compound  symmetry  functional  remark  mean distance between the arsenic site and the 3 closest atoms [angstrom]
LiAsO3  R-3c  PBEsol  doubtful  1.666
HgAsSe3  C2/m  PBE+D3(BJ)  -  2.336